First-principles data

| Compound | Space group | System | Theory | Remark | Result | lab value |
|---|---|---|---|---|---|---|
| orthorhombic Hf₃ZrO₈ | Amm2, No. 38 | Y_{Hf} (site 1 of 2), substituted fraction x = 1/6 | DFT (PBE) | - | total spin moment ms of the cell 0.995 Bohr magnetons; max. atomic spin moment ms 0.080 Bohr magnetons | - |
| Si2C | Imm2 | (100) surface, 4.8 Å film | DFT (PBE) | - | vacuum work function 5.19 eV | - |
| CrMnTe2 | P4/mmm | (110) surface, 8.6 Å film | DFT (PBE) | - | net spin moment 2.18 μB/atom | - |
| pyrite-type CuSe₂ | - | - | DFT-LDA | - | E_f -0.11 eV/atom | CuSe2 (phase not stated): formation enthalpy = -41.2 kJ/mol (298.15 K, mean of calorimetric and electrochemical values) |
| rhombohedral Cd₂AsCl | R3m, No. 160 | - | DFT (PBEsol) | - | incompressibility 33 GPa | - |
| tetragonal CdSe | P4/nmm, No. 129 | - | HSE06 hybrid DFT | - | calculated band gap 1.57 eV | CdSe (hexagonal, P63mc): band gap = 1.7 eV |
| rhombohedral GeSb₂Se₄ | R3m, No. 160 | As_{Se} (next to 3 Ge), substituted fraction x = 1/16 | DFT (PBE) | - | calculated energy of the lowest unoccupied state relative to the highest occupied state 0.000 eV | - |
| orthorhombic HfTiSi₄ | Amm2, No. 38 | - | r2SCAN meta-GGA | - | density of states within about 0.2 eV of the Fermi energy 0.204 states/eV per atom | - |
| rhombohedral InAlAsSb | R3m, No. 160 | neutral In_{As}, 28 atoms per supercell, pure elements as reference | revTPSS | doubtful: it includes the strain energy of another functional's geometry | E_f 1.04 eV | - |
| hexagonal TiMo₃N₄ | P6̄m2, No. 187 | Bi_{Mo} (site 2 of 2), substituted fraction x = 1/12 | DFT (PBEsol) | - | unit-cell edge length a 2.859 Å; c 11.40 Å; avg. dopant–NN distance (6 neighbors) 2.407 Å; atomic volume change ΔΩ/Ω0 3.877 % | - |
| (0 1 0)-oriented orthorhombic PtNiSn₂ surface | Pnnm, No. 58 | thickness t = 10.6 Å | SevenNet-l3i5 (machine-learned potential) | - | surface energy 0.74 J m⁻² | - |
| ZnIn2Te4 | C2 | - | PET-MAD-S 1.6 (machine-learned potential) | - | cell volume per atom 34.2 Å³/atom | - |